Calculated properties

Calculations on Cs2Cu2ZrSe4 in C222 with r2SCAN+rVV10 yield a distance to the next valence band of 0.01 eV.